First-principles data

Task: estimate the HISS result for a S<sub>O</sub> center in IGZO (P2/m, No. 10) (cation-ordered model, O sublattice site surrounded by 1 Ga + 3 In at 2.15 Å on average, spin moment 0 μB at charge +6 and 1 μB at charge +5, higher-energy local minimum at charge +6) (remark: it has rearranged away from the named sites; the same atoms are lower as another defect; one charge is never the lowest (negative U); an unsure charge correction; this method missed its lab check).
Answer: charge-state transition level (6+/5+) referenced to the VBM 2.10 eV and charge-state transition level (6+/5+) under the CBM 1.94 eV

Task: estimate the DD-PBE0 on r2SCAN geometries result for an extra Cu atom in amorphous La2Hf2O7 (mean over cells' lowest sites) (remark: not checked against measurements; a learned potential made the glass).
Answer: charge-state transition level (2+/1+) referenced to the VBM 2.21 eV and charge-state transition level (1+/1−) referenced to the VBM 4.13 eV

Task: estimate the DD-r2SCAN result for Au on Hf's site in monoclinic HfO2 (P21/c) (net spin 1 μB at charge +2 and 0 μB at charge +1) (remark: the host itself traps this carrier about as well).
Answer: charge-state transition level (2+/1+) referenced to the VBM 0.74 eV and charge-state transition level (2+/1+) under the CBM 5.84 eV

Task: estimate the G0W0 from r2SCAN + r2SCAN relaxation energies result for a P<sub>Si</sub> center in alpha-quartz silica (remark: the host's gap may be too narrow; not converged with the cell's size; not checked against measurements).
Answer: charge-state transition level (1+/1−) referenced to the VBM 7.12 eV